First-principles data

Formula & Symmetry & Functional & Result \\
\hline
tetragonal MnPt4 & I4/m & r²SCAN & ρ_calc 18.35 g/cc; energy relative to competing phases 68 meV atom⁻¹; atomisation energy per atom 5.54 eV atom⁻¹; DOS at EF 1.09 per eV per atom \\
tetragonal Sc4SbTe4 & I4/m & the RPA on formation and cohesion (on r²SCAN's orbitals) & formation energy E_f at the RPA level -1.24 eV atom⁻¹; RPA atomization energy per atom 4.28 eV atom⁻¹ \\
NiV9O15 & P-1 & r²SCAN & G 77 GPa; Young's modulus of elasticity 209 GPa \\
triclinic SrCuZn(PO4)2 & P-1 & r²SCAN+U+rVV10 & G 49 GPa; Young's modulus of elasticity 126 GPa \\